When Tl3Mg2CoF9 (P-3m1) is calculated with DFT-HSE06, the sizes of the largest moments within atomic spheres (Co) is 2.68 μB.